CLa (space group P-1, triclinic) was studied in r2SCAN, from the optical spectrum, where its ħω_p (Drude) equals 2.94 eV.